Relaxed structures from a DFT study of the gas-phase abstraction Ti(N(CH3)2)2Cl2 + H → Ti(CH3NCH2)(N(CH3)2)Cl2 + H2

They can include metastable forms and fragments. Learned potentials proposed many of the starting structures.

The reactants' complex (4 C, 2 Cl, 13 H, 2 N and 1 Ti atoms, doublet), relaxed in ωB97X-D3(BJ):
22
pbc="F F F"
Ti -0.121 0.751 0.651
C -0.657 1.797 -1.824
H -1.604 1.646 -2.372
H 0.112 2.167 -2.526
H -0.832 2.589 -1.077
N -0.224 0.567 -1.177
C 0.038 -0.53 -2.081
H -0.866 -0.792 -2.661
H 0.363 -1.416 -1.518
H 0.836 -0.266 -2.8
C -0.586 -1.951 1.222
H -1.513 -1.585 0.751
H -0.844 -2.309 2.234
H -0.215 -2.807 0.63
N 0.41 -0.892 1.28
C 1.679 -1.282 1.868
H 2.144 -2.098 1.285
H 2.368 -0.427 1.885
H 1.537 -1.638 2.904
Cl -2.16 1.272 1.422
Cl 1.414 2.292 1.141
H -1.278 4.911 0.763
